First-principles data

vdW-DF3-opt2 run on GaCaBr₃ in R-3 finished: volumetric mass density = 3.52 g/cc